DFT results

A neutral La monovacancy in anti-Th3P4-type La4Sb3 (La-rich limit, 28-atom supercell) was studied in PBE+D4 (remark: doubtful: it includes the strain energy of another functional's geometry), where its E_f equals 2.19 eV.
Within PET-OMat-S (machine-learned potential), neutral Si on the Ni site (site 1 of 3) in Ni3IrSi4 (space group Pm) (32-atom supercell, elemental reference states) is found to have an E_f of 2.02 eV.
Within optB88-vdW, a neutral native O interstitial in polar orthorhombic zirconium(IV) oxide (Zr-rich limit, 24-atom supercell) (remark: doubtful: it includes the strain energy of another functional's geometry) is found to have an E_f of 7.12 eV.
A neutral O monovacancy in O3-NaRhO2 (-3% biaxial (0001) strain, 28-atom supercell, elemental reference states) was studied in PBEsol (remark: doubtful), where its E_f equals 2.85 eV.
Within MACE-MPA-0 (machine-learned potential), a neutral Ca vacancy in CaSO4 (space group Pmn21) (24-atom cell, from the pure elements) is found to have an E_f of 10.18 eV.
Within r²SCAN+rVV10, a neutral Zn vacancy (next to 3 S and 1 Se) in HgZnSSe (space group P3m1) (32-atom cell, from the pure elements) is found to have an E_f of 3.38 eV.
Within AM05, a neutral Ga interstitial in Li2GaAlGe2 (space group R3m) (24-atom cell, from the pure elements) (remark: doubtful: it includes the strain energy of another functional's geometry) is found to have an E_f of 1.05 eV.
A neutral Mg monovacancy (site 1 of 2) in Mg2Hg (space group Pnma) (Mg-rich limit, 24-atom supercell) was studied in PBEsol, where its E_f equals 0.76 eV.
Within PET-OMat-S (machine-learned potential), a neutral B interstitial in rock-salt nickel monohydride (H-rich limit, 32-atom supercell) is found to have an E_f of 0.90 eV.
Within PBEsol, a neutral Se monovacancy in TeSe (space group P3_221) (Se-rich limit, 24-atom supercell) (remark: doubtful: it includes the strain energy of another functional's geometry) is found to have an E_f of 0.83 eV.
Within PBEsol, a neutral native Cd interstitial in CdHgSSe (space group R3m) (28-atom supercell, elemental reference states) is found to have an E_f of 1.43 eV.
Within PET-OMAD-S (machine-learned potential), a neutral S monovacancy (site 2 of 3) in Sn2S3Te (space group P3m1) (24-atom supercell, elemental reference states) (remark: doubtful: it includes the strain energy of another functional's geometry) is found to have an E_f of 1.56 eV.